Calculated properties

crystal, case, method, Wiberg index of the ruthenium–carboxyl oxygen bond, Ru–N(amine) Wiberg bond index, smallest Ru–O(hydroxide) Wiberg bond index (WBI), largest Ru–O(hydroxo) Wiberg bond index, Wiberg bond index between ruthenium and the aqua ligand
aqueous-phase [Ru(C2H4NO2)(OH)3(H2O)], "octahedral, triplet, ligand bound by 1 amine N and 1 carboxyl O; ligand, in any protonation state: glycinate", ωB97M-V/SMD//B3LYP-D4 with no outer waters, 0.37, 0.49, 0.66, 0.68, 0.27